First-principles data

When rhombohedral scandium metaphosphate (ScP₃O₉) (space group R3, no. 146) is calculated with r²SCAN, of the electrons alone, at long wavelengths, the refractive index n is 1.468 and the Δn is 0.034.
We ran PBEsol on cubic LiIrZnAl (space group F4̄3m, no. 216) and found that its atomic volume is 13.3 Å³/atom.
We ran r2SCAN on Sr2Mn2CuAs3 (space group P63/mmc) and found that its atomic volume is 22.9 Å³/atom.
We ran r²SCAN+rVV10 on monoclinic PbGe₂S₃ (space group P2₁/c, no. 14) and found that its heat of formation is -0.42 eV per atom.
We ran PBEsol on rhombohedral Mg₃Hg₃CdPb (space group R3̄m, no. 166) and found that its atomic volume is 22.0 Å³/atom.
When trigonal Ir₂AlGe₂ (space group P3̄m1, no. 164) is calculated with PBEsol, the density is 11.72 g cm⁻³ and the N(E_F) is 0.23 per eV per atom.
We ran r2SCAN on monoclinic BaUO₂Br₆ (space group P2₁, no. 4) and found that its density is 4.33 g cm⁻³, its energy relative to competing phases is 11 meV per atom and its E_coh is 4.06 eV per atom.
We ran HSE06 on monoclinic bismuth tantalate (BiTaO₄) (space group P2/c, no. 13) and found that its static ε_r is 57.7. As measured, BiTaO4 (phase not stated) has a static permittivity of 43.5 (ceramic, at microwave frequency).
We ran HSE06 on cubic K₂AgSbBr₆ (space group Fm3̄m, no. 225) and found that its calculated energy gap is 1.43 eV.
We ran r2SCAN on MgPtGa2 (space group Fm-3m) and found that its integrated solar absorptance A_sol of an optically flat surface is 37 %, its −ε_1/ε_2 at 633 nm is 0.14, its R at 633 nm is 61 %, its visible light transmission (VLT) at 10 nm film thickness is 19 %, its absolute reflectance anisotropy between polarizations at 633 nm is 0 points and its average interband ε_2 from 800 to 2500 nm is 32.5.
When tetragonal Zr₃Os (space group P4/mmm, no. 123) is calculated with r2SCAN, the heat of formation is -0.27 eV per atom.
We ran r2SCAN on cubic BaRh₂ (space group Fd3̄m, no. 227) and found that its heat of formation is -0.15 eV per atom.